Simulation summary

## breakdown of Al(C₂H₅)Cl₂ already adsorbed on Al/Co-terminated CoAl(110) into AlCl₂* and C₂H₅*
r2SCAN+rVV10//rev-vdW-DF2 results
remark: this method puts whole depositions too far uphill; the slab's lower magnetic state isn't used
reaction energy at infinite separation of the adsorbed species: -0.55 eV